1. the gas-phase dissociative electron attachment e⁻ + SiF(OEt) → Si(OEt) + F⁻: r2SCAN-D4//ωB97X-D3(BJ) (remark: not checked against measurements) Eth (thermochemical, 0 K) 3.11 eV
2. gas-phase dissociative electron attachment e⁻ + TiCl(NMe2) → TiCl⁻ + NMe2: ωB97M-V//ωB97X-D3(BJ) (remark: not checked against measurements) Eth (thermochemical, 0 K) 2.33 eV
3. the gas-phase dissociative electron attachment e⁻ + CH2NHMe → CH2=NH + CH3⁻, parent molecule: methylaminomethyl radical: CCSD(T)//ωB97X-D3(BJ) (remark: not checked against measurements) Eth (thermochemical, 0 K) 0.71 eV
4. gas-phase dissociative electron attachment e⁻ + SiEtF3 → SiF3⁻ + C2H5: CCSD(T)//ωB97X-D3(BJ) (remark: not checked against measurements) Eth (thermochemical, 0 K) 1.81 eV
5. gas-phase DEA pathway of Ru(CO)(PF3) with Ru(CO)⁻ as the ionic fragment and PF3 as the neutral fragment: B2GP-PLYP-D3(BJ)//ωB97X-D3(BJ) (remark: not checked against measurements; a ground state's spin is unsure; spin-contaminated) Eth (thermochemical, 0 K) 0.93 eV
6. gas-phase DEA pathway of AuCl(PF3) with AuCl⁻ as the ionic fragment and PF3 as the neutral fragment: B2GP-PLYP-D3(BJ)//ωB97X-D3(BJ) (remark: not checked against measurements) Eth (thermochemical, 0 K) 0.33 eV
7. gas-phase dissociative ionization e⁻ + BH3(thf) → BH2(thf) + H⁺ + 2 e⁻, thf: tetrahydrofuran: B2GP-PLYP-D3(BJ)//ωB97X-D3(BJ) (remark: not checked against measurements) Eth (thermochemical, 0 K) 17.82 eV
8. the gas-phase dissociative ionization e⁻ + TeHMe → TeH + CH3⁺ + 2 e⁻: r2SCAN-D4//ωB97X-D3(BJ) (remark: not checked against measurements) Eth (thermochemical, 0 K) 12.18 eV
9. gas-phase negative ion formation via e⁻ + SeO2Br → SeO2⁻ + Br: ωB97M-V//ωB97X-D3(BJ) (remark: not checked against measurements) Eth (thermochemical, 0 K) -1.87 eV
10. gas-phase ion-pair formation e⁻ + SiCpMe3 → SiCpMe2⁺ + CH3⁻ + e⁻: B2GP-PLYP-D3(BJ)//ωB97X-D3(BJ) (remark: not checked against measurements) Eth (thermochemical, 0 K) 9.36 eV
11. gas-phase dissociative ionization e⁻ + TiCpF → TiCp + F⁺ + 2 e⁻: r2SCAN-D4//ωB97X-D3(BJ) (remark: not checked against measurements; a ground state's spin is unsure) Eth (thermochemical, 0 K) 24.31 eV
12. dissociative electron attachment to gas-phase CH2=CHCN forming CHCHCN⁻ + H, parent molecule: acrylonitrile: B2GP-PLYP-D3(BJ)//ωB97X-D3(BJ) (remark: not checked against measurements) Eth (thermochemical, 0 K) 2.94 eV
13. gas-phase dissociative ionization e⁻ + Si(SiMe3)Cl2 → Si(SiMe3)Cl + Cl⁺ + 2 e⁻: PBE0-D3(BJ)//ωB97X-D3(BJ) (remark: not checked against measurements) Eth (thermochemical, 0 K) 16.89 eV
14. the gas-phase dissociative ionization e⁻ + Sc(NH2)2 → Sc(NH2) + NH2⁺ + 2 e⁻: PBE0-D3(BJ)//ωB97X-D3(BJ) (remark: not checked against measurements) Eth (thermochemical, 0 K) 15.02 eV
15. gas-phase ion-pair formation e⁻ + AsH(iPr) → AsH⁻ + iPr⁺ + e⁻: r2SCAN-D4//ωB97X-D3(BJ) (remark: not checked against measurements) Eth (thermochemical, 0 K) 8.49 eV
16. ion-pair dissociation of gaseous Sn(CF3) into Sn⁺ and CF3⁻ by electron impact: PBE0-D3(BJ)//ωB97X-D3(BJ) (remark: not checked against measurements) Eth (thermochemical, 0 K) 7.85 eV
17. dissociative electron ionisation of an isolated LaOBr molecule giving neutral LaO, Br⁺ and 2 outgoing electrons: B2GP-PLYP-D3(BJ)//ωB97X-D3(BJ) (remark: not checked against measurements) Eth (thermochemical, 0 K) 16.04 eV
18. the gas-phase dissociative ionization e⁻ + WO2Me2 → WO2Me + CH3⁺ + 2 e⁻: CCSD(T)//ωB97X-D3(BJ) (remark: not checked against measurements; some of this molecule's thresholds have a large triples correction) Eth (thermochemical, 0 K) 13.31 eV
19. gas-phase dissociative electron attachment e⁻ + MoCl(PMe3) → MoCl⁻ + PMe3: ωB97M-V//ωB97X-D3(BJ) (remark: not checked against measurements; a ground state's spin is unsure) Eth (thermochemical, 0 K) 0.47 eV
20. gas-phase negative ion formation via e⁻ + SnClI2 → SnI2⁻ + Cl: B2GP-PLYP-D3(BJ)//ωB97X-D3(BJ) (remark: not checked against measurements) Eth (thermochemical, 0 K) 0.17 eV
21. dissociative electron ionisation of an isolated NbOCl molecule giving neutral NbO, Cl⁺ and 2 outgoing electrons: ωB97M-V//ωB97X-D3(BJ) (remark: not checked against measurements) Eth (thermochemical, 0 K) 17.55 eV
22. electron-impact dissociative attachment of CoHF2 gas forming CoF2 and H⁻: ωB97M-V//ωB97X-D3(BJ) (remark: not checked against measurements) Eth (thermochemical, 0 K) 0.43 eV
23. dissociative electron ionisation of an isolated GeCl2Br2 molecule giving neutral GeCl2Br, Br⁺ and 2 outgoing electrons: ωB97M-V//ωB97X-D3(BJ) (remark: not checked against measurements) Eth (thermochemical, 0 K) 14.76 eV
24. electron-impact dissociative attachment of GeF2Cl gas forming GeF2 and Cl⁻: PBE0-D3(BJ)//ωB97X-D3(BJ) (remark: not checked against measurements) Eth (thermochemical, 0 K) -1.78 eV
25. gas-phase ion-pair formation e⁻ + AuMe(C2H4) → Au(C2H4)⁺ + CH3⁻ + e⁻: ωB97M-V//ωB97X-D3(BJ) (remark: not checked against measurements) Eth (thermochemical, 0 K) 9.89 eV
26. ion-pair production in the gas phase (e + SiHF2Br → SiHFBr⁺ + F⁻ + e): CCSD(T)//ωB97X-D3(BJ) (remark: not checked against measurements) Eth (thermochemical, 0 K) 11.36 eV
27. the gas-phase ion-pair formation e⁻ + SeHEt → SeH⁻ + C2H5⁺ + e⁻: B2GP-PLYP-D3(BJ)//ωB97X-D3(BJ) (remark: not checked against measurements) Eth (thermochemical, 0 K) 8.58 eV
28. the gas-phase dissociative electron attachment e⁻ + Rh(acac)(C4H6) → Rh(C4H6)⁻ + acac, acac: acetylacetonato, ligand: butadiene: PBE0-D3(BJ)//ωB97X-D3(BJ) (remark: not checked against measurements; a ground state's spin is unsure) Eth (thermochemical, 0 K) 3.88 eV
29. gas-phase reaction e + Co(SiCl3)(CO) → CO⁺ + Co(SiCl3) + 2e: ωB97M-V//ωB97X-D3(BJ) (remark: not checked against measurements) Eth (thermochemical, 0 K) 15.48 eV
30. gas-phase dissociative ionization e⁻ + InCl(OtBu) → In(OtBu) + Cl⁺ + 2 e⁻: PBE0-D3(BJ)//ωB97X-D3(BJ) (remark: not checked against measurements) Eth (thermochemical, 0 K) 15.11 eV
31. formation of a rearranged MoH2F3⁺ ion via e⁻ + MoH2F4 → MoH2F3⁺ + F + 2e⁻ in the gas phase: CCSD(T)//ωB97X-D3(BJ) (remark: not checked against measurements) Eth (thermochemical, 0 K) 12.52 eV
32. gas-phase dissociative electron attachment e⁻ + NHtBu → (CH3)2CNH + CH3⁻, parent molecule: tert-butylaminyl radical: CCSD(T)//ωB97X-D3(BJ) (remark: not checked against measurements) Eth (thermochemical, 0 K) 0.53 eV